At the PBEsol level, Ru3Mo2NiCu2 (C222) shows a DOS near E_F (about ±0.2 eV) of 0.981 states/eV per atom.

At the PBEsol level, rhombohedral ordered Mg₀.₄Cd₀.₂Zn₀.₄O (R3m) (uniaxially strained by +3% along [0001]) shows a reciprocal of the direction-averaged inverse hole effective mass of 0.660 m₀, an energy relative to the unstrained structure of 6.129 meV per atom and a tension-positive uniaxial stress of 5.419 GPa.

At the LDA level, monoclinic FeTeS (P2₁/c) (uniaxially strained by +2% along [010]) (remark: doubtful) shows a DOS near E_F (about ±0.4 eV) of 0.588 states/eV per atom.

At the rVV10 level, trigonal Ge₂InSbTe₅ (P3m1) (uniaxially strained by +3% along [1-100]) shows an energy relative to the unstrained structure of 3.400 meV per atom and a tension-positive uniaxial stress of 1.208 GPa.

At the HSE06@PBE level, tetragonal RuIn₃ (P4₂/mnm) (uniaxially strained by +3% along [001], zero transverse strain) shows a theoretical E_g of 0.67 eV.

According to PBEsol, rhombohedral Cs₆OBr₄ (R-3c) has a mean atomic volume of 41.6 A^3/atom.

According to B3LYP, PbCaHf2O6 (P4/mmm) has a theoretical minimum direct band gap of 5.093 eV.

According to PBE+U, orthorhombic Sr₄CoWO₈ (Cmmm) has a unit-cell edge length a of 5.658 Å, a lattice constant b of 12.75 Å and a lattice parameter c of 5.655 Å.